DFT results

Calculations on a (001) slab of Ag₄Cu in C2/c (6.9 Å thin film) with DFT-PBEsol yield an electronic DOS in a window of about ±0.2 eV centered on the Fermi energy of 0.341 states/eV per atom.

Measurements on Nb0.8Ru0.2 (alloy, Im-3m) find a Debye temperature of 330 K. With PET-OMAD-S (machine-learned potential), we obtain for Nb4Ru in R-3m a C44 of 78.45 GPa, a maximum phonon frequency at Γ (simulation cell) of 224.6 cm-1, a Poisson's ratio from the Hill-averaged bulk and shear moduli of 0.344, a v_L (polycrystal) of 5.390 km s⁻¹, a v_t (polycrystal) of 2.629 km s⁻¹ and a Debye characteristic temperature from elastic data of 344.7 K.

With WC, we obtain for a (100) slab of CaIrSn₃ in I4mm (9.5 Å thin film) (remark: doubtful: it includes the strain energy of another functional's geometry) a surface energy γ of 0.70 J/m^2.

Calculations on P_Se (next to 4 Zn) in MgZnSSe in Cm (with 11.1% phosphorus) with LAK (remark: doubtful) yield a net spin magnetic moment per cell of 1 Bohr magnetons.

With PBEsol+DMFT, we obtain for W substituting for Sn in D019 Fe3Sn in P63/mmc (1 in 6) a largest paramagnetic-state d-shell local moment at long times of 1.983 Bohr magnetons and a maximum instantaneous local moment of a d shell of 2.416 Bohr magnetons.

With DFT-PBEsol, we obtain for Si_Sb (next to 3 Al, 1 In and 2 Sb) in In₂AlSb₃ in P1 (on 1 of 18 sublattice sites) an a-axis lattice constant of 4.302 Å, a unit-cell parameter b of 4.293 Å, a cell length c of 8.484 Å, an average distance from the dopant site to its 6 nearest neighbors of 2.758 Å and a volume change per atom of -1.117 %.

With SCAN+rVV10, we obtain for a (112̄0) slab of BaGaAl in P6̄m2 (8.9 Å thin film) (remark: doubtful: it includes the strain energy of another functional's geometry) a surface energy γ of 0.96 J/m^2.

Calculations on a sheet of Nb₂Sn₃S₇Se₃ in Cm (2-layer stack) with HSE06+D3(BJ) yield a calculated lowest direct band-gap energy E_dir of 0.465 eV.